Simulation summary

When layered hexagonal (held flat) ZnO with Be on 25% of the cation sites (clamped to the wurtzite phase's (0001) plane at -1% biaxial strain, one quasi-random Zn36Be12O48 cell) is calculated with r2SCAN+rVV10, the effective coordination of Zn atoms is 3.4, the mean Zn bond length is 1.893 angstrom, the effective coordination of Be atoms is 3.0, the mean Be bond length is 1.545 angstrom, the effective coordination of O atoms is 2.6 and the mean O bond length is 1.724 angstrom.